With MACE-MPA-0 (machine-learned potential), we obtain for a (100) slab of ScNiSn intermetallic (space group Pnma) (13.2 Å film) a surface energy γ of 1.39 J/m².

With SevenNet-0 (machine-learned potential), we obtain for a (100) slab of beta-silver gallate (5.5 Å film) a surface energy γ of 0.66 J/m².